Calculated properties

ZrNb2Ge2 [P4/mbm]
functional: DFT-r2SCAN
electrons per atom (filled shells, Ge 4p): 2.8
band centre from the Fermi level (filled shells, Ge 4p): -3.87 eV

SmBiNi2O6 [R3, no. 146]
functional: r2SCAN+U
electrons per atom (filled shells, Ni 3d): 8.2
band centre from the valence band top (filled shells, Ni 3d): -2.53 eV
electrons per atom (filled shells, O 2p): 5.0
band centre from the valence band top (filled shells, O 2p): -2.63 eV

Au6Sn2Si [P2_1/c, no. 14]
functional: DFT-r2SCAN
electrons per atom (filled shells, Au 5d): 9.7
band centre from the Fermi level (filled shells, Au 5d): -4.94 eV
electrons per atom (filled shells, Sn 5s): 1.8
band centre from the Fermi level (filled shells, Sn 5s): -7.01 eV
electrons per atom (filled shells, Sn 5p): 2.6
band centre from the Fermi level (filled shells, Sn 5p): -3.76 eV

Ag5Co2F12 [C2/m, no. 12]
functional: r2SCAN+U
electrons per atom (filled shells, Ag 4d): 9.8
band centre from the valence band top (filled shells, Ag 4d): -1.44 eV
electrons per atom (filled shells, Co 3d): 6.7
band centre from the valence band top (filled shells, Co 3d): -6.08 eV
electrons per atom (filled shells, F 2p): 5.7
band centre from the valence band top (filled shells, F 2p): -4.43 eV